Calculated properties

With binary-encounter-Bethe (BEB) theory on G0W0 levels//ωB97X-D3(BJ), we obtain for gaseous GeCl2(PMe3) (name: dichloro(trimethylphosphine)germanium) (remark: not checked against measurements) an electron energy at the peak of the ionization cross section of 64 eV.

Calculations on Ti-O bond scission by aqueous OH⁻ in TiF<sub>3</sub>-OSi(OH)<sub>3</sub> (a model cluster for Ti silicate) (3 more waters included explicitly, 1 mol dm⁻³ etchant, proceeds by hydrolysis) with B3LYP-D4/C-PCM (remark: this method missed its lab check; the metal has fewer neighbors than in many solids, so may react far more easily than its film; the metal may hold too few waters; ωB97M-V's barriers on metals are below measured ones; forms with a further bridge, which can be much lower, were left out) yield a Gibbs energy rise at 25 °C (between the two points that set ωB97M-V's barrier) of 24.1 kJ/mol.

Calculations on InMe3 adsorbed on bare monoclinic WO3(001) (coverage 0.92 per nm², reacted: split into InC2H6 (on O) and CH3 (on O), 1 In-C bond opened) with rev-vdW-DF2//r2SCAN+rVV10 (remark: not checked against measurements; electrons probably enter the slab's conduction band, so it's sensitive to the cell and method; other products may be lower) yield a reactive adsorption energy from the gas (negative if exothermic) of -2.12 eV.

With r2SCAN, we obtain for an O atom (bonded to 1 Ga and 3 Zn; 3.13 Å from the defect) at an O vacancy (charge +2; the missing O was bonded to 4 Zn; nearest metals Zn at 1.9 Å, Zn at 2.0 Å, Zn at 2.3 Å, Zn at 2.4 Å and Ga at 2.9 Å) in amorphous ternary oxide containing gallium and zinc in a mole ratio of 1 to 5 (remark: not checked against measurements; a learned potential made the glass; without the cell's charged background, about 0.2 eV higher per unit of positive charge; with the core hole its sign may differ) an initial-state O 1s binding-energy shift (relative to its element's mean in the defect-free film) of 0.14 eV and an initial-state O 1s binding-energy shift (relative to the same atom without the defect) of -0.08 eV.